DFT-r2SCAN run on AuGa2Te5 (I4/m) finished: density = 7.11 g/cm³, energy above competing phases = 121 meV/atom, cohesive energy = 2.72 eV/atom, states at Fermi level = 0.28 per eV per atom
the study of doping limits (r2SCAN, against HSE06's band edges) run on SrZnO2 (Pnma) finished: p-type doping limit above the valence-band top = 0.34 eV, n-type doping limit below the conduction-band bottom = 0.14 eV
DFT-r2SCAN run on hexagonal Tm2Fe2Br (P6_3/mmc, #194) (remark: 4f moments left out; the magnetic order is undecided) finished: net moment = 0.0 μB per atom
DFT-r2SCAN run on Hf3NiPt2 (C2/c) finished: net moment = 0.0 μB per atom
r2SCANh run on triclinic Bi3AlO6 (P1, #1) finished: volume = 16 Å³ per atom
DFT-HSE06 run on monoclinic Ag2BeGeS4 (Pc, #7) finished: volume = 20 Å³ per atom
DFT-HSE06 run on Pr3Cu3Sb4 (I-43d) (remark: 4f levels left out) finished: theoretical least direct gap = 0.53 eV
DFT-r2SCAN run on L21 Ir2MnAl finished: energy of formation = -0.8 eV per atom
r2SCAN+rVV10 run on orthorhombic Cu3TaTe4(110) surface (Fmm2, #42) finished: ionization potential = 5.1 eV
r2SCAN, without spin-orbit coupling, at 300 K run on perovskite BiInO3 (Pna2_1, #33) finished: density-of-states mass of the electrons = 2.13 mₑ, density-of-states mass of the holes = 7.81 mₑ
derived from HSE06, and from the study of self-trapping (r2SCAN, with the carrier's self-interaction removed) run on triclinic Ca12Te4O25 (P1, #1) finished: theoretical band gap less the depth of the self-trapped hole's level = 1.77 eV
DFT-r2SCAN run on cubic CaSc2O4 (Fd-3m, #227) finished: bulk modulus = 145 GPa